Calculated properties

Crystal & Symmetry & Method & Result \\
\hline
AgPbOBr & No. 129 & HSE06+D3 & formation energy -0.65 eV/atom \\
HfZrO4 & P21 & r2SCAN meta-GGA & bulk modulus 214 GPa \\